Calculated properties

## Al3C3Hf4Ti2 [C2/c]
r2SCAN results
DOS within ~0.4 eV of EF: 0.338 states/eV per atom

## NSnTi3 [Cmcm], molybdenum substituting for titanium (Mo_Ti) (15-fold site), 1 in every 18 substituted
HSE06 results
DOS within ~0.4 eV of EF: 0.419 states/eV per atom

## Ag4GaSn3Sr2 [C222], antimony substituting for tin (Sb_Sn) (4-fold site), 1 in every 9 substituted
HSE06 results
DOS within ~0.4 eV of EF: 0.382 states/eV per atom

## N5TaTi2W2 [P3m1], neutral tungsten monovacancy (V_W) (site 2 of 2), supercell of 40 atoms
r2SCAN results
DOS within ~0.4 eV of EF: 0.417 states/eV per atom

## corundum-type Ti2O3 [R-3c], F substituting for O, 16.7% F
PBEsol results
DOS within ~0.4 eV of EF: 0.427 states/eV per atom

## Mo5Nb4Ta [P4/mmm], neutral niobium on the tantalum site (Nb_Ta), supercell of 40 atoms
BEEF-vdW results
DOS within ~0.4 eV of EF: 0.741 states/eV per atom

## δ-CW
optB88-vdW results
DOS within ~0.4 eV of EF: 0.161 states/eV per atom

## CoTa [Cmcm]
r2SCAN+SOC results
DOS within ~0.4 eV of EF: 1.036 states/eV per atom

## GeN2Sc3 [P6_3/mmc], arsenic substituting for nitrogen (As_N), 1 in every 12 substituted
HSE03 results
DOS within ~0.4 eV of EF: 0.177 states/eV per atom

## HfTe4 [C2/c], iodine substituting for tellurium (I_Te), 1 in every 24 substituted
LDA results
DOS within ~0.4 eV of EF: 0.278 states/eV per atom

## Zr2PtPdAl2 [P-6m2], Au substituting for Pd, 1 in 6
HSE06 results
DOS within ~0.4 eV of EF: 0.460 states/eV per atom

## AlIn3Sb4 [P-1]
HSE06 results
DOS within ~0.4 eV of EF: 0.493 states/eV per atom